DFT results

Task: estimate the r²SCAN result for Bi₂Pt₂HfMg [No. 122].
Answer: volume 22.7 Å³ per atom

Task: estimate the r²SCAN result for Al₂TlKO₄ [No. 148].
Answer: volume 14.6 Å³ per atom